DFT results

Ni5ZnAl4 (space group P4/mmm) was studied in DFT-r2SCAN, where its formation energy equals -0.6 eV per atom. Within DFT-r2SCAN, Hf4Ga3 (space group P6/mmm) is found to have a mean interband ε2 from 800 to 2500 nm of 36. Within DFT-r2SCAN, Sr2AgO3 (space group Immm) is found to have a nearest neighbours (Ag–O) of 2.08 Å and a nearest neighbours (Sr–O) of 2.45 Å. SrCaPd5As2 (space group P4/mmm) was studied in DFT-r2SCAN, where its nearest neighbours (Pd–As) equals 2.45 Å, its nearest neighbours (Ca–Pd) equals 2.90 Å, its nearest neighbours (Pd–Pd) equals 2.90 Å and its nearest neighbours (Sr–Pd) equals 3.30 Å. Within DFT-r2SCAN, vanadium arsenide (space group Cmcm) is found to have a mean Bader basin volume (V) of 10.6 Å³ and a mean Bader basin volume (As) of 22.1 Å³. CaIn4SnS8 (space group R3m) was studied in r2SCAN+rVV10, where its electrons per atom (filled shells, S 3p) equals 4.7 and its band centre from the Fermi level (filled shells, S 3p) equals -3.59 eV. Ba2MgZn3Si4 (space group P-4m2) was studied in DFT-r2SCAN, where its colour CIELAB (L*) equals 74, its colour CIELAB (a*) equals 0.00, its colour CIELAB (b*) equals -6 and its colour CIELAB (C*) equals 6. Within r2SCAN+rVV10 shifted to the HSE06 gap, RbK2Bi (space group P-6m2) is found to have a calculated onset above band gap of 0.20 eV, an onset of direct absorption at 10 per μm of 1.74 eV, a direct absorption at 589 nm of 34 per μm and an efficiency of an ideal solar cell 0.5 μm thick by direct absorption of 9.9 %. Bi3BS6 (space group Cmc21) was studied in DFT-r2SCAN, where its shear modulus equals 14.6 GPa, its Young's modulus equals 40.2 GPa, its Poisson ratio equals 0.38, its density equals 5.91 g/cm³, its hydrostatic bulk modulus equals 51.2 GPa and its universal anisotropy index equals 0.86. half-Heusler MnPtSn (space group F-43m) was studied in DFT-r2SCAN, where its mean interband ε2 from 800 to 2500 nm equals 18. Within DFT-r2SCAN, YPd (space group Pnma) is found to have an elastic constant (C44) of 38.1 GPa, an elastic constant (C55) of 27.5 GPa and an elastic constant (C66) of 34.7 GPa. Within DFT-r2SCAN, PdAuO2 (space group C2/m) is found to have a states at the Fermi level per eV per atom of its element (Pd 4d) of 0.14, a states at the Fermi level per eV per atom of its element (Au 5d) of 0.086 and a states at the Fermi level per eV per atom of its element (O 2p) of 0.058. Sc5Re8Si12 (space group Amm2) was studied in DFT-r2SCAN, where its mean Bader charge (Sc) equals 1.57 e, its mean Bader charge (Re) equals -0.82 e and its mean Bader charge (Si) equals -0.11 e. CuZnP4O12 (space group C2/c) was studied in r2SCAN+U, where its energy above hull equals 7 meV/atom and its density equals 3.50 g/cm³. Rb3K4O2I3 (space group Immm) was studied in r2SCAN+rVV10, where its distance to the next valence band equals 0.03 eV. Within DFT-r2SCAN, FeRu4Ir3 (space group Pmn21) is found to have a sizes of spin moments (with spin-orbit coupling, Fe) of 3.09 μB. Within DFT-r2SCAN, KN3O4 (space group P21/c) is found to have a calculated least direct gap of 3.38 eV. La2Pd4AsP3 (space group P-4m2) was studied in DFT-r2SCAN, where its interband ε2 (3 eV) equals 12 and its interband ε2 (5 eV) equals 7.0. Nd2O2(O2) (space group C2/m) was studied in r2SCAN shifted to the HSE06 gap, where its refractive index at 589 nm (at 42° from c) equals 1.95, its refractive index at 589 nm (along b) equals 1.96 and its refractive index at 589 nm (at 35° from a) equals 2.06. Y2Cu6Al (space group P-3m1) was studied in DFT-r2SCAN, where its unscreened plasma energy of free electrons equals 4.40 eV, its least unscreened plasma energy over polarisations equals 4.14 eV, its lowest plasmon equals 13.51 eV, its plasmonic quality −ε1/ε2 at 633 nm equals 1.1, its sunlight absorbed by an opaque piece equals 29 % and its daylight through a 10 nm film equals 33 %. Within r2SCAN+rVV10, TlTaOBr4 (space group C2) is found to have a mean Bader charge (Tl) of 0.71 e, a mean Bader charge (Ta) of 2.60 e, a mean Bader charge (O) of -1.17 e and a mean Bader charge (Br) of -0.53 e. Eu2PdSi3 (space group P6/mmm) was studied in DFT-r2SCAN (remark: metallic, and in good metals electrons carry most of the heat), where its bulk over shear modulus equals 1.47, its longitudinal sound speed equals 4.78 km/s, its transverse sound speed equals 2.86 km/s, its mean sound speed equals 3.16 km/s, its Debye temperature equals 339 K and its minimum lattice thermal conductivity equals 0.76 W/(m K). K8O3Br2 (space group C2/m) was studied in r2SCAN+rVV10, where its electron density of states mass equals 0.47 m_e, its effective density of conduction states at 300 K equals 8e+18 per cm³, its distance to the next conduction band equals 1.49 eV, its hole mass equals 17 m_e, its hole density of states mass equals 17 m_e and its effective density of valence states at 300 K equals 1.7e+21 per cm³. Ba2GeSb4S10 (space group P42/mbc) was studied in r2SCAN+rVV10, where its field gradient Vzz (Ba) equals -2.76 ×10²¹ V/m², its field gradient's asymmetry (Ba) equals 0.43, its quadrupole coupling size (Ba) equals 15.7 MHz, its highest NQR line (Ba) equals 8.10 MHz, its field gradient Vzz (Ge) equals -1.75 ×10²¹ V/m² and its field gradient's asymmetry (Ge) equals 0.00. ordered Ta0.75Nb0.25 (space group Fm-3m) was studied in DFT-r2SCAN, where its absorption of a small sphere in water (400 to 700 nm) equals 17 μm²/μm³ and its absorption of a small sphere in water (700 to 1350 nm) equals 3.9 μm²/μm³. Within r2SCAN+rVV10, Rb2KInBr6 (space group P21/c) is found to have an electrons per atom (filled shells, In 5p) of 1.5, an electrons per atom (filled shells, Br 4p) of 5.6 and a band centre from the valence band top (filled shells, Br 4p) of -0.82 eV. Ti6Pd5Pt (space group Cmmm) was studied in DFT-r2SCAN, where its plasma frequency equals 4.70 eV, its rms Fermi velocity equals 4.04 ×10⁵ m/s, its resistivity times mean free path equals 9.52 ×10⁻¹⁶ Ω m², its lowest plasma frequency equals 4.36 eV, its highest plasma frequency equals 5.32 eV and its resistivity times mean free path along best axis equals 7.77 ×10⁻¹⁶ Ω m². Within DFT-r2SCAN, MgScGaS4 (space group Imma) is found to have an electron density of states mass of 0.27 m_e, an effective density of conduction states at 300 K of 3.5e+18 per cm³, a distance to the next conduction band of 1.37 eV, a hole mass of 0.94 m_e, a hole density of states mass of 2.0 m_e and an effective density of valence states at 300 K of 7.2e+19 per cm³. Within r2SCAN+rVV10, GeOF2 (space group Pnna) is found to have a mean electron effective mass of 0.62 electron masses. Cs4Re6S13 (space group C2/c) was studied in r2SCAN+rVV10, where its electron mass (along b) equals 2.1 m_e, its electron mass (at 3° from a) equals 3.5 m_e and its electron mass (at 3° from the normal to the ab plane) equals 7.4 m_e. Within DFT-r2SCAN, Sr5IrAu (space group C2/c) is found to have a states at the Fermi level per eV per atom of its element (Sr 4d) of 0.47, a states at the Fermi level per eV per atom of its element (Ir 5d) of 0.12 and a states at the Fermi level per eV per atom of its element (Au 5d) of 0.020. Within r2SCAN+U, BaV13O18 (space group P1) is found to have a bulk modulus of 156 GPa.